Computed values

## V2MoO5 [P21/c]
r2SCAN+U results
E_f: -2.33 eV/atom

## LaYNiS5 [P-1]
r2SCAN+rVV10 results
average volume per atom: 20.5 Å³ per atom

## GeSeS3 [C2]
r2SCAN+rVV10 results
average volume per atom: 26.7 Å³ per atom

## ScSbO4 [P2/c]
r2SCAN results
average volume per atom: 11.7 Å³ per atom

## ordered Rb0.5Li0.5Cl [C2/c]
PBE0 results
remark: the crystal is unstable
electrochemical window width versus lithium: 3.86 V

## MnAl2 [I4/mmm], double counting: fixed, bands: r2scan, kelvin: 600
r2SCAN+DMFT at 600 K with a fixed double counting results
DMFT magnetic-ion character of the band-edge states (lesser of the two edge values, 0 if there is no gap or a broad band defines it): 0.00 %

## Ni2Fe10O15(SeO3)2 [P321]
r2SCAN+U+rVV10 results
net magnetization: 0.00 μB/atom

## ZrTa2O7 [P1]
r2SCAN+rVV10 results
average volume per atom: 12.3 Å³ per atom